Simulation summary

## free-standing HfO2 slab (parent phase: polar orthorhombic Pca21, orientation: (100), cation layers: 6), polar axis c, with 1 × (O replaced by NH) on each face per 25 Å² cell
HSE06 on r2SCAN+rVV10 geometries results
remark: not checked against measurements; sensitive to the arrangement of H
size of the vacuum-level shift from one face to the other: 0.00 eV
change in ionization potential relative to the bare film (from the bulk VBM, averaged over both surfaces): -1.12 eV

## freestanding (11-20)-oriented α-Al2O3 (corundum structure, R-3c) film 6 cation layers thick, indexed on a 4.8 × 4.8 × 13.0 Å cell, with 5 H2O taken up on each face per 36 Å² cell
r2SCAN+rVV10 results
remark: not checked against measurements; some molecules are loosely bound and turn easily; sensitive to the arrangement of H
size of the vacuum-level shift from one face to the other: 0.00 eV
change in ionization potential relative to the bare film (from the bulk VBM, averaged over both surfaces): -1.51 eV

## a free-standing (101) film of 5 cation layers cut from tetragonal (P42/nmc) ZrO2, indexed on a 3.6 × 3.6 × 5.2 Å cell, with 1 HF taken up on each face per 45 Å² cell
r2SCAN on r2SCAN+rVV10 geometries results
remark: not checked against measurements; sensitive to the arrangement of H
size of the vacuum-level shift from one face to the other: 0.01 eV

## a free-standing (100) film of 6 cation layers cut from monoclinic (P21/c) Hf0.5Zr0.5O2, Hf and Zr in alternate planes, with 2 × (O replaced by NH) on each face per 27 Å² cell
r2SCAN+rVV10 results
remark: not checked against measurements; sensitive to the arrangement of H
size of the vacuum-level shift from one face to the other: 0.00 eV
change in ionization potential relative to the bare film (from the bulk VBM, averaged over both surfaces): -1.68 eV